First-principles data

| Formula | Space group | System | Functional | Remark | Isotropic hf interaction constant a of ⁶⁹Ga [MHz] | Dipolar hyperfine coupling T(⁶⁹Ga) (A∥ = A_iso + 2T) [MHz] |
|---|---|---|---|---|---|---|
| β-Ga2O3 | - | Cl-for-O substitution paired with a Li-for-Ga substitution (Cl_O–Li_Ga), charge +1, spin 1, on the Ga site with 4 O at a mean 1.84 Å and the O site with 3 Ga at a mean 1.91 Å, about Cs symmetry, nucleus: Ga with 6 O at 1.93 to 2.07 Å, 1.99 Å from the atom with the most spin, mean of 2 alike | PBEsol on HSE06 geometries | the isotropic part lacks core polarization | -28.8 | -0.25 |
| wurtzite GaN | #186 | Ca-for-Ga substitution paired with a Mn-for-Ga substitution (Ca_Ga–Mn_Ga), charge 0, spin 3/2, about Cs symmetry, nucleus: Ga with 4 N at 1.94 to 1.97 Å, 3.14 Å from the atom with the most spin, mean of 2 alike | r2SCAN on HSE06 geometries | the isotropic part lacks core polarization; in a test radical the isotropic part was over 25% off the all-electron value | 14.4 | 0.83 |
| zinc-blende GaAs | - | W interstitial defect (W_i), charge +1, spin 1/2, about C3v symmetry, nucleus: Ga with 4 As at 2.44 to 2.48 Å, 4.68 Å from the atom with the most spin, mean of 6 alike | HSE06 | the isotropic part lacks core polarization | -13.1 | -0.59 |